According to DFT-r2SCAN, HfBr [#166] has a width of the hyperbolic range of photon energy of 0.00 eV, a chroma C* of 8, a lightness L* of 64, a redness a* of 0.00, a yellowness b* of -8 and a share of sunlight that a flat surface absorbs of 68 %. At the r2SCAN+rVV10 level, CaMg2Sb2 [#164] shows a mean electron effective mass of 0.33 electron masses.